According to r2SCAN, Y6Cu2Zn3Ag [I4mm] (remark: doubtful: the k-mesh, or the interpolation on it, may be too coarse) has an Y3CuZn2–Y3CuAg2 mixing energy (P4/mmm endmembers as reference) of 1.534 meV/atom. At the HSEsol level, Y3CuZnAg [I4/mmm] (remark: doubtful: the k-mesh, or the interpolation on it, may be too coarse) shows an Y3CuZn2–Y3CuAg2 mixing energy (P4/mmm endmembers as reference) of 7.838 meV/atom.